DFT results

Q: What does PBEsol0 give for Zn8Cd2S8TeSe [No. 6]?
A: The theoretical bandgap is 2.30 eV.